Computed values

1. tetragonal Cu$_2$HfTi$_3$ [P4mm, No. 99], neutral titanium monovacancy (12-fold site), 24-atom cell, from the pure elements: DFT (PBEsol) defect formation energy 2.8 eV
2. orthorhombic Al$_3$MnV$_{12}$ [Pmmm, No. 47], neutral vanadium monovacancy (site 1 of 5), 32-atom cell, from the pure elements: r2SCAN+rVV10 defect formation energy 3.3 eV
3. hexagonal Cu$_2$Si [P$\bar{6}$2m, No. 189], neutral hydrogen at an interstitial site, 27-atom cell, Cu-rich: DFT (r2SCAN) defect formation energy 1.6 eV
4. Mg2Sc3Ag [P4/mmm], neutral H interstitial, 24-atom cell, from the pure elements: DFT (r2SCAN) defect formation energy -0.4 eV
5. tetragonal BFe$_2$SiY [I4mm, No. 107], neutral iron monovacancy, 25-atom cell, from the pure elements: hybrid DFT (HSE06) (remark: doubtful: it includes the strain energy of another functional's geometry) defect formation energy 2.5 eV
6. tetragonal Br$_2$Cl$_4$Cs$_2$Te [I4/mmm, No. 139], neutral bromine monovacancy, 36-atom cell, from the pure elements: r2SCAN+D4 defect formation energy 1.8 eV
7. trigonal HfPtTe$_4$ [P$\bar{3}$m1, No. 164], neutral hafnium on the tellurium site (next to 3 Hf), 24-atom cell, from the pure elements: rVV10 defect formation energy 3.8 eV
8. cubic Cu$_2$ZnZr [Fm$\bar{3}$m, No. 225], neutral zirconium monovacancy, 32-atom cell, from the pure elements: PET-OMat-S (machine-learned potential) defect formation energy 1.8 eV